Measurements on KCl (Fm-3m) find a mean surface energy of 0.11 J/m² (298 K). According to PBE+D4, B2 KCl (110) (space group #221) (10.8 Å film) (remark: doubtful: it includes the strain energy of another functional's geometry) has a specific surface energy of 0.25 J m-2.
According to PBEsol, Zn2SSe (010) (space group #8) (3.9 Å film) has a specific surface energy of 0.37 J m-2.
At the MACE-MPA-0 (machine-learned potential) level, SrPd2As2 (100) (space group #139) (4.4 Å film) shows a specific surface energy of 0.67 J m-2.
According to PBE+D3(BJ), CuPt-ordered InAlP2 (11-20) (space group #160) (4.0 Å film) (remark: doubtful: it includes the strain energy of another functional's geometry) has a specific surface energy of 0.77 J m-2.